formula	symmetry	functional	ΔEf [eV atom⁻¹]
Sm2WN4	Fddd	r2SCAN	-1.39